DFT results

optB86b-vdW run on monolayer SnS2 on a polar monolayer of α-In2Se3-type Ga2Se3, 1×1 on 1×1 cells, the polar layer strained to fit, as the polar layer's dipole switches from away from SnS2 to toward it (remark: not checked against measurements; rough, as the gap is nearly or fully closed) finished: change in the electric potential rise from the lower to the upper vacuum region = 1.700 V